Calculated properties

[LDA] W2MoSi6 in C222, (001) surface, 13.3 Å film (remark: doubtful: it includes the strain energy of another functional's geometry): specific surface energy = 2.4 J/m^2
[PBE] In in Im-3m, (111) surface, 4.3 Å film (remark: doubtful: it includes the strain energy of another functional's geometry): specific surface energy = 0.4 J/m^2; vs experimental value: In (I4/mmm): mean surface energy 0.6 J/m²
[LDA] Sn2CdSeTe2(010) surface in P2_1/m, 6.6 Å thick film (remark: doubtful: it includes the strain energy of another functional's geometry): specific surface energy = 0.5 J/m^2
[PBEsol] disilver trioxide(010) surface in Fdd2, 9.6 Å thick film: specific surface energy = 1.2 J/m^2
[PBE] magnesium germanium nitride(11-20) surface in P3m1, 9.6 Å thick film (remark: doubtful: it includes the strain energy of another functional's geometry): specific surface energy = 1.0 J/m^2
[PBEsol] beta-MgPd3 in Pm-3m, (111) surface, 9.0 Å film: specific surface energy = 1.5 J/m^2
[r2SCAN] ZnCd2Se2Te(11-20) surface in P3m1, 8.8 Å thick film: specific surface energy = 0.3 J/m^2
[MACE-MPA-0+D3(BJ) (machine-learned potential)] Al3NP2 in P3m1, (11-20) surface, 5.4 Å film: specific surface energy = 1.0 J/m^2
[PET-MAD-S 1.6 (machine-learned potential)] Co2NiSi6(100) surface in Immm, 5.6 Å thick film: specific surface energy = 1.8 J/m^2
[PET-MAD-S 1.6 (machine-learned potential)] ScCu2N2Cl(11-20) surface in P-6m2, 4.8 Å thick film: specific surface energy = 0.8 J/m^2
[PET-OMat-S (machine-learned potential)] L11 CoPt(10-10) surface, 3.9 Å thick film: specific surface energy = 1.9 J/m^2
[PBEsol+D3(BJ)] β-SrSi2 in I41/amd, (110) surface, 14.0 Å film (remark: doubtful: it includes the strain energy of another functional's geometry): specific surface energy = 1.1 J/m^2
[LDA] orthorhombic nickel monogermanide(100) surface, 13.5 Å thick film (remark: doubtful: it includes the strain energy of another functional's geometry): specific surface energy = 2.2 J/m^2
[PBEsol] GeSc2SeTe3(010) surface in Imm2, 14.5 Å thick film: specific surface energy = 0.4 J/m^2
[PBE] L12 Ag3Mg(111) surface, 7.2 Å thick film (remark: doubtful: the k-mesh, or the interpolation on it, may be too coarse): specific surface energy = 0.8 J/m^2
[r2SCAN] Li3Ag2(110) surface in P4/mmm, 4.5 Å thick film (remark: doubtful: it includes the strain energy of another functional's geometry): specific surface energy = 0.6 J/m^2
[MACE-MPA-0+D3(BJ) (machine-learned potential)] orthorhombic lanthanum scandium oxide(001) surface in Pnma, 5.6 Å thick film: specific surface energy = 1.4 J/m^2
[MACE-MPA-0+D3(BJ) (machine-learned potential)] Cu2InAlO4(010) surface in C2/m, 4.6 Å thick film: specific surface energy = 1.2 J/m^2
[PBEsol] GeSi4C in P3m1, (11-20) surface, 3.6 Å film: specific surface energy = 0.7 J/m^2
[r2SCAN] delafossite CuGaO2 in R-3m, (11-20) surface, 8.9 Å film: specific surface energy = 1.2 J/m^2
[rSCAN] alpha-elemental gallium(001) surface, 6.7 Å thick film (remark: doubtful: it includes the strain energy of another functional's geometry): specific surface energy = 0.7 J/m^2; vs experimental value: Ga (Cmce): mean surface energy 0.77 J/m² (293 K)
[AM05] RuO2 in P42/mnm, (100) surface, 8.9 Å film (remark: doubtful: it includes the strain energy of another functional's geometry): specific surface energy = 1.6 J/m^2
[PET-OMat-S (machine-learned potential)] Pb4TeSSe2(100) surface in I4/mmm, 9.2 Å thick film: specific surface energy = 0.2 J/m^2
[PBEsol] Bi2Te3-type diindium tritelluride(11-20) surface, 8.6 Å thick film (remark: doubtful: it includes the strain energy of another functional's geometry): specific surface energy = 0.4 J/m^2
[PBEsol] FeB-type titanium monosilicide(001) surface, 14.9 Å thick film: specific surface energy = 2.7 J/m^2
[PBEsol] hcp Pt in P63/mmc, (10-10) surface, 4.8 Å film (remark: doubtful: it includes the strain energy of another functional's geometry): specific surface energy = 1.7 J/m^2; vs experimental value: Pt (Fm-3m): mean surface energy 2.28 J/m² (at the melting point)
[PET-OMAD-S+D3(BJ) (machine-learned potential)] Cd2PI(11-20) surface in P3m1, 6.5 Å thick film: specific surface energy = 0.5 J/m^2
[optB88-vdW] MoSiC2 in P63mc, (11-20) surface, 4.7 Å film (remark: doubtful: it includes the strain energy of another functional's geometry): specific surface energy = 2.2 J/m^2
[PBE] PbSnSTe in R3m, (11-20) surface, 6.6 Å film: specific surface energy = 0.3 J/m^2
[PET-OMAD-S (machine-learned potential)] TiRe(010) surface in Cmmm, 13.7 Å thick film: specific surface energy = 2.6 J/m^2
[MACE-MPA-0 (machine-learned potential)] antifluorite potassium chloroplatinate(111) surface, 11.5 Å thick film: specific surface energy = 0.1 J/m^2
[LDA] NiCuAl3(11-20) surface in P-3m1, 4.1 Å thick film (remark: doubtful: it includes the strain energy of another functional's geometry): specific surface energy = 1.7 J/m^2